Computed values

Formula  Space group  Case  Functional  Remark  Result
W2GeSi3  Amm2  +3% biaxial strain in the (100) plane  PBE+SOC  -  density of states N(E) averaged over approximately EF ± 0.2 eV 0.158 states/eV per atom
fluorite-type cobalt disilicide  #225  -  DFT (LDA)  -  density of states N(E) averaged over approximately EF ± 0.2 eV 0.332 states/eV per atom; ⟨vF⟩ 7.715 10⁵ m/s
Sb3GaPAs3  Pmm2  -  DFT-PBE  -  density of states N(E) averaged over approximately EF ± 0.2 eV 0.226 states/eV per atom
GeSb2Te4  R-3m  +1% biaxial strain in the (0001) plane  WC  doubtful  density of states N(E) averaged over approximately EF ± 0.2 eV 0.368 states/eV per atom
InLiCs2I6  #123  -  PBE+D3  doubtful  density of states N(E) averaged over approximately EF ± 0.2 eV 0.157 states/eV per atom
Bi2AlGa  #160  -  DFT-r2SCAN  doubtful  density of states N(E) averaged over approximately EF ± 0.2 eV 0.019 states/eV per atom
W2TiN3  #139  using the ZrW2N3 cell parameters  r2SCAN+SOC  -  density of states N(E) averaged over approximately EF ± 0.2 eV 0.541 states/eV per atom
ZnCu2Ni  #123  pressurized to 8 GPa  DFT-PBE  -  density of states N(E) averaged over approximately EF ± 0.2 eV 0.273 states/eV per atom; ⟨vF⟩ 6.479 10⁵ m/s